We ran GGA-PBEsol on the (11-20) Cd2AsBr surface in P3m1 (9.0 Å thin film) (remark: doubtful: it includes the strain energy of another functional's geometry) and found that its surface energy σ is 0.22 J m-2.

When the (001) surface of TiNbN2 in I41/amd (8.7 Å film) is calculated with GGA-PBE, the surface energy σ is 1.22 J m-2.

We ran GGA-PBE on the (010) Mg2SnO4 surface in Pbam (4.9 Å thin film) (remark: doubtful: it includes the strain energy of another functional's geometry) and found that its surface energy σ is 1.31 J m-2.

We ran PET-OMat-S (machine-learned potential) on the (100) surface of BVS4 in I-4 (10.1 Å film) and found that its surface energy σ is 0.15 J m-2.

When the (11-20) In2PAs surface in R3m (8.6 Å thin film) is calculated with PET-OMat-S+D3(BJ) (machine-learned potential), the surface energy σ is 0.70 J m-2.

When the (001) tetragonal rutile VO2 surface (5.6 Å thin film) is calculated with GGA-PBEsol, the surface energy σ is 1.24 J m-2.

We ran MACE-MPA-0 (machine-learned potential) on the (110) ZrAlC2 surface in P4/mmm (4.6 Å thin film) and found that its surface energy σ is 1.28 J m-2.

When the (10-11) CaAl2Si2-type BaCd2As2 surface (6.9 Å thin film) is calculated with DFT-LDA (remark: doubtful: it includes the strain energy of another functional's geometry), the surface energy σ is 0.83 J m-2.